Computed values

CH3CH(CH3)OH adsorbed on Pt(111) was studied in rev-vdW-DF2, where its closest O(ads)–Pt(surf) contact equals 2.30 angstrom, its maximum C–C bond distance in the adsorbate equals 1.52 angstrom and its C–O bond length in the adsorbate equals 1.47 angstrom.